Simulation summary

Within hybrid DFT (HSE06), Cl substituting for Se (next to 2 Pt and 1 Ta) in a sheet of TaPtS2Se2 (25% Cl) (remark: doubtful) is found to have a work function φ of 5.59 eV.
A neutral Ca vacancy (12-fold site) in Li4Ca3Si2N6 (space group C2/m) (30-atom cell, from the pure elements) was studied in DFT (r2SCAN), where its E_form equals 4.93 eV.
Within hybrid DFT (HSE06), LaRb3Cl6 (space group R-3, rhombohedral) is found to have a calculated largest eigenvalue gap in the neighborhood of the Fermi level of 6.632 eV and a calculated occupied-unoccupied gap of 6.632 eV.
The (10-10) facet of Ga2Pd4ScMg (space group R-3m, rhombohedral) (t_film = 5.1 Å) was studied in DFT-PBEsol, where its work function φ equals 4.00 eV.
Within hybrid DFT (HSE06), Bi substituting for As in CdAs2 (space group I4122) (6.25% Bi) is found to have a calculated largest eigenvalue gap in the neighborhood of the Fermi level of 0.809 eV and a calculated occupied-unoccupied gap of 0.809 eV. In the lab, undoped CdAs2 (tetragonal, I4122) shows a band gap of 1.0 eV.
Within DFT-PBEsol, Ni5Pd4 (space group I4/mmm, tetragonal) is found to have a net magnetic moment μ of 0.54 μB/atom.
The (100) surface of YTaGe (space group P4/nmm) (10.0 Å film) was studied in DFT-PBEsol, where its density of electronic states g(E) within roughly 0.2 eV on either side of the Fermi level equals 0.985 states/eV per atom.
Within DFT-PBEsol, Al replacing B in AlB2-type zirconium boride (sublattice concentration 1/16) is found to have a density of electronic states g(E) within roughly 0.4 eV on either side of the Fermi level of 0.110 states/eV per atom.
Within DFT (r2SCAN), a neutral N vacancy (site 3 of 3) in MoNb5C3N3 (space group P3m1, trigonal) (48-atom cell, chemical potentials of the pure elements) is found to have an E_form of 2.51 eV.
Within BEEF-vdW, the (1 0 0) facet of ordered Sn0.5Ge0.5O2 (space group Pmmm, orthorhombic) (t_film = 7.6 Å) is found to have an ionization potential (IP) of 6.77 eV.
Within hybrid DFT (HSE06), Bi replacing Te (next to 1 Cd and 5 Pb) in CdPb5Se3Te3 (space group P1, triclinic) (sublattice concentration 1/6) is found to have an energy of substitution of 1.81 eV.
Within HSE06+D3, a 2D sheet of Sn2TiS6 (space group R-3, rhombohedral) (2-layer) (remark: doubtful: the cells may differ in a second way, such as a distortion that only some of them made, so their differences needn't come from the stated change) is found to have an ionization potential (IP) of 7.40 eV.
MoW2Nb3 (space group P4mm, tetragonal) was studied in DFT-PBEsol, where its density of electronic states g(E) within roughly 0.2 eV on either side of the Fermi level equals 0.609 states/eV per atom, its modulus of rigidity (Hill average) equals 91.57 GPa, its aggregate Young's modulus Y (VRH) equals 243.8 GPa, its elastic modulus C11 equals 415.9 GPa, its elastic modulus C12 equals 158.9 GPa and its elastic modulus C13 equals 157.7 GPa.
The (0 0 1) facet of Au3Ni4 (space group I4/mmm, tetragonal) (t_film = 12.1 Å) was studied in DFT (r2SCAN), where its density of electronic states g(E) within roughly 0.2 eV on either side of the Fermi level equals 0.807 states/eV per atom, its near-EF spin polarization equals -65.11 % and its largest on-site spin moment equals 0.814 μB.
Within r²SCAN+D3(BJ)-ATM, Cu replacing Cd in ordered Cd0.25Zn0.75O (space group Pmn21, orthorhombic) (sublattice concentration 1/4) is found to have a total magnetization of the cell of 1 μB and a largest on-site spin moment of 0.661 μB.
ordered W0.25Mo0.75 (space group Fm-3m, cubic) was studied in DFT-PBEsol (remark: doubtful: two programs disagree under PBEsol), where its reflectance R at λ = 589 nm equals 52.99 %, its real part of the complex refractive index at 589 nm equals 3.984, its k at 589 nm equals 3.010 and its k at 193 nm equals 2.884.
Within HSE06+D3(BJ), As replacing Sb in CdSrSbBr (space group R-3m, rhombohedral) (sublattice concentration 1/8) is found to have a calculated occupied-unoccupied gap of 1.017 eV.
Within hybrid DFT (HSE06), the (11-20) surface of Bi2Sb2Te3 (space group R-3m) (10.9 Å film) (remark: doubtful: it includes the strain energy of another functional's geometry) is found to have a surface energy γ of 0.39 J/m2.
A neutral Te vacancy (site 2 of 2) in Y8Si3PTe4 (space group R-3m, rhombohedral) (supercell of 32 atoms) was studied in DFT (r2SCAN), where its density of electronic states g(E) within roughly 0.4 eV on either side of the Fermi level equals 0.289 states/eV per atom.
Pt replacing In (site 2 of 2) in In2ScRbCl6 (space group R3, rhombohedral) (sublattice concentration 1/6) was studied in DFT (r2SCAN), where its calculated largest eigenvalue gap in the neighborhood of the Fermi level equals 1.660 eV and its calculated occupied-unoccupied gap equals 0.000 eV.
LaYInGa (space group P4mm) was studied in r²SCAN+SOC, where its mean atomic volume equals 26.7 Å^3/atom.
A neutral S vacancy in Sc3S2 (space group R-3m) (35-atom cell) was studied in r²SCAN+D3(BJ), where its density of electronic states g(E) within roughly 0.4 eV on either side of the Fermi level equals 0.767 states/eV per atom.
Rh6Co2Ru (space group Immm, orthorhombic) was studied in DFT-PBEsol, where its mean atomic volume equals 12.8 Å^3/atom.
Zn replacing Ge (site 1 of 3) in Co6HfGe4Si2 (space group P312, trigonal) (sublattice concentration 1/12) was studied in r²SCAN+rVV10, where its energy of substitution equals 0.43 eV.
Within DFT-PBEsol, a neutral Nb antisite on the Pt site (next to 4 Nb and 8 Pt) in Cu2Pt5Nb (space group C2/m, monoclinic) (supercell of 32 atoms) (remark: doubtful: it relaxed to a cell whose proportions differ from the given one's by over 8%) is found to have a density of electronic states g(E) within roughly 0.4 eV on either side of the Fermi level of 0.602 states/eV per atom.
A neutral S antisite on the Te site in Ge2TeS2 (space group Cc, monoclinic) (30-atom cell, chemical potentials of the pure elements) was studied in AM05 (remark: doubtful: it includes the strain energy of another functional's geometry), where its E_form equals -0.38 eV.
Ru replacing Co in Al5Co2Ti (space group I4/mmm, tetragonal) (sublattice concentration 1/8) was studied in DFT-PBEsol, where its density of electronic states g(E) within roughly 0.4 eV on either side of the Fermi level equals 0.514 states/eV per atom.
Within DFT (r2SCAN), InBaP (space group Pnma, orthorhombic) is found to have a density of electronic states g(E) within roughly 0.4 eV on either side of the Fermi level of 0.170 states/eV per atom.
Fe replacing Sb (site 2 of 3) in SbTe (space group P-3m1, trigonal) (sublattice concentration 1/24) was studied in r²SCAN+rVV10, where its a equals 4.274 angstrom, its length of lattice vector c equals 24.13 angstrom, its average bond length at the dopant site (6 nearest neighbors) equals 2.861 angstrom and its per-atom volume change ΔV/V0 equals -1.712 %.
Zr3HfSiC2 (space group Cmcm, orthorhombic) was studied in DFT-PBEsol, where its formation energy from the elements equals -0.87 eV per atom.
Within DFT (r2SCAN), Sb5Se8 (space group F-43m) is found to have a calculated energy gap of 0.00 eV.
AgNaC2 (space group P4/mmm, tetragonal) was studied in hybrid DFT (HSE06), where its bulk modulus B equals 38 GPa.